Calculated properties

r2SCAN meta-GGA gives a CsKMo3O10(010) slab in P-1, no. 2 (K-terminated, with O beneath) a perpendicular relaxation of the outermost potassium atoms away from the slab's central plane of -0.44 Å. r2SCAN meta-GGA gives a β-SnB4O7(100) slab (terminated by half a plane of SnO, with B beneath) a perpendicular relaxation of the outermost tin atoms away from the slab's central plane of 0.00 Å and a perpendicular relaxation of the outermost oxygen atoms away from the slab's central plane of 0.19 Å. r²SCAN+rVV10 predicts that a 1T-HfTe2(0001) slab (Te-terminated, with Hf beneath) has a perpendicular relaxation of the outermost tellurium atoms away from the slab's central plane of 0.01 Å. r2SCAN meta-GGA predicts that a MnRhSi(001) slab in Pnma, no. 62 (Mn-terminated, with Si beneath) has a perpendicular relaxation of the outermost manganese atoms away from the slab's central plane of -0.17 Å. r2SCAN meta-GGA gives the (100) surface of ZrSiO4 in I41/amd (ending in O over ZrSiO2) a perpendicular relaxation of the outermost oxygen atoms away from the slab's central plane of -0.06 Å. r2SCAN meta-GGA gives a B2 HfRh(111) slab (terminated by half a plane of Hf, with Rh beneath) a perpendicular relaxation of the outermost hafnium atoms away from the slab's central plane of -0.22 Å. r²SCAN+rVV10 predicts that a Cr2TiTe4(100) slab in C2/m, no. 12 (terminated by half a plane of Ti, with Te beneath) has a perpendicular relaxation of the outermost titanium atoms away from the slab's central plane of -0.28 Å. r2SCAN meta-GGA gives a T2-MgAl2C2(10-10) slab (terminated by half a plane of Mg, with AlC beneath) a perpendicular relaxation of the outermost magnesium atoms away from the slab's central plane of -0.41 Å. r2SCAN meta-GGA predicts that the (110) face of andalusite (Al2SiO5) (terminated by 2 O, with half a plane of Al2Si2O2 and O beneath) has a perpendicular relaxation of the outermost oxygen atoms away from the slab's central plane of -0.10 Å. r²SCAN+rVV10 predicts that the (010) surface of Ba3SiS5 in Pnma (ending in Ba over S) has a perpendicular relaxation of the outermost barium atoms away from the slab's central plane of -0.41 Å. r2SCAN meta-GGA gives a ScCoSi(101) slab in Pnma, no. 62 (ScSi-terminated, with Sc beneath) a perpendicular relaxation of the outermost scandium atoms away from the slab's central plane of -0.07 Å and a perpendicular relaxation of the outermost silicon atoms away from the slab's central plane of -0.09 Å. r²SCAN+rVV10 predicts that a Rb3Sb2Br9(10-10) slab in P-3m1, no. 164 (terminated by half a plane of RbBr, with 2 Br beneath) has a perpendicular relaxation of the outermost rubidium atoms away from the slab's central plane of -0.50 Å and a perpendicular relaxation of the outermost bromine atoms away from the slab's central plane of 0.00 Å. r2SCAN meta-GGA gives a Cr3N2(0001) slab in R-3c, no. 167 (N-terminated, with 3 Cr beneath) a perpendicular relaxation of the outermost nitrogen atoms away from the slab's central plane of -0.22 Å. r²SCAN+rVV10 predicts that the (10-1) surface of ScAs3S6 in P21/m (ending in As over S and S) has a perpendicular relaxation of the outermost arsenic atoms away from the slab's central plane of 0.05 Å. r2SCAN meta-GGA predicts that a Cs3MgH5(100) slab in I4/mcm, no. 140 (Cs-terminated, with 2 H beneath) has a perpendicular relaxation of the outermost cesium atoms away from the slab's central plane of -0.07 Å. r2SCAN meta-GGA predicts that an orthorhombic FeTe2(100) slab (terminated by half a plane of Fe, with Te beneath) has a perpendicular relaxation of the outermost iron atoms away from the slab's central plane of -0.51 Å. r2SCAN meta-GGA gives an YCoGe(100) slab in Pnma, no. 62 (Y-terminated, with Co beneath) a perpendicular relaxation of the outermost yttrium atoms away from the slab's central plane of -0.19 Å. r2SCAN meta-GGA predicts that the (110) surface of LaIr2B2C in I4/mmm (ending in half a plane of Ir over LaB2C) has a perpendicular relaxation of the outermost iridium atoms away from the slab's central plane of -0.18 Å. r2SCAN meta-GGA predicts that the (10-10) surface of La2Si3O9 in P63/m (ending in 2 O over 2 O and 2 La) has a perpendicular relaxation of the outermost oxygen atoms away from the slab's central plane of 0.04 Å. r²SCAN+U predicts that a Na2CuCrF7(110) slab in Pnma, no. 62 (terminated by half a plane of F, with F, F, 2 F, 2 F, Na4Cu2Cr2, 2 F, 2 F, F, F, 2 F and F beneath) has a perpendicular relaxation of the outermost fluorine atoms away from the slab's central plane of -0.31 Å. r2SCAN meta-GGA gives the (10-2) surface of AgZnPO4 in P21/c (ending in O over ZnO) a perpendicular relaxation of the outermost oxygen atoms away from the slab's central plane of 0.01 Å. r2SCAN meta-GGA predicts that a La3Pd2ZnIn3(10-10) slab in P-62m, no. 189 (La-terminated, with Pd beneath) has a perpendicular relaxation of the outermost lanthanum atoms away from the slab's central plane of -0.22 Å. r2SCAN meta-GGA predicts that a 9R Cu(01-12) slab (terminated by half a plane of Cu, with Cu and Cu beneath) has a perpendicular relaxation of the outermost copper atoms away from the slab's central plane of -0.14 Å. r2SCAN meta-GGA gives a MgTaN2(001) slab in I41/amd, no. 141 (MgTaN2-terminated, with MgTaN2 beneath) a perpendicular relaxation of the outermost nitrogen atoms away from the slab's central plane of 0.03 Å, a perpendicular relaxation of the outermost magnesium atoms away from the slab's central plane of 0.04 Å and a perpendicular relaxation of the outermost tantalum atoms away from the slab's central plane of -0.17 Å.